aqueous CHN4⁻, singlet; ligand, in any protonation state: tetrazolate | B3LYP-D4/C-PCM with no outer waters | zero-point vibrational energy 88.4 kJ mol⁻¹
aqueous C2O4²⁻, singlet; ligand, in any protonation state: oxalate | B3LYP-D4/C-PCM with no outer waters | zero-point vibrational energy 61.3 kJ mol⁻¹
aqueous [Cu(C6H4O2)2]²⁻, square planar, doublet, ligand bound by 4 phenolic O; ligand, in any protonation state: catecholate | B3LYP-D4/C-PCM with no outer waters | zero-point vibrational energy 452.8 kJ mol⁻¹ | coordination number of copper 4
monoanion [CrO2F3]⁻ in water solution, trigonal-bipyramidal geometry, singlet state | B3LYP-D4/C-PCM with no outer waters | zero-point vibrational energy 34.2 kJ mol⁻¹ | coordination number of chromium 5
[TiF6]³⁻(aq), six-coordinate octahedral, total spin 1/2 | B3LYP-D4/C-PCM with no outer waters | zero-point vibrational energy 24.1 kJ mol⁻¹ | harmonic wavenumber of the symmetric Ti–ligand stretch 467 1/cm | coordination number of titanium 6
[FeF4]2− in water, distorted tetrahedral, quintet | B3LYP-D4/C-PCM with no outer waters | zero-point vibrational energy 13.6 kJ mol⁻¹ | harmonic wavenumber of the symmetric Fe–ligand stretch 420 1/cm | coordination number of iron 4
[CoCl4]2− in water, tetrahedral, quartet | B3LYP-D4/C-PCM with no outer waters | zero-point vibrational energy 9.4 kJ mol⁻¹ | harmonic wavenumber of the symmetric Co–ligand stretch 253 1/cm | coordination number of cobalt 4
[TiCl6]2− in water, octahedral, S = 0 | B3LYP-D4/C-PCM with no outer waters | zero-point vibrational energy 16.9 kJ mol⁻¹ | harmonic wavenumber of the symmetric Ti–ligand stretch 305 1/cm | coordination number of titanium 6
aqueous [AgCl3]²⁻, trigonal planar, singlet | B3LYP-D4/C-PCM with no outer waters | zero-point vibrational energy 4.1 kJ mol⁻¹ | harmonic wavenumber of the symmetric Ag–ligand stretch 191 1/cm | coordination number of silver 3
monoanion [MoOF5]⁻ in water solution, octahedral, S = 0 | B3LYP-D4/C-PCM with no outer waters | zero-point vibrational energy 34.9 kJ mol⁻¹ | coordination number of molybdenum 6
monoanion [WOF5]⁻ in water solution, octahedral, S = 0 | B3LYP-D4/C-PCM with no outer waters | zero-point vibrational energy 35.1 kJ mol⁻¹ | coordination number of tungsten 6
monoanion [AgCl2]⁻ in water solution, linear singlet complex | B3LYP-D4/C-PCM with no outer waters | zero-point vibrational energy 4.2 kJ mol⁻¹ | harmonic wavenumber of the symmetric Ag–ligand stretch 238 1/cm | coordination number of silver 2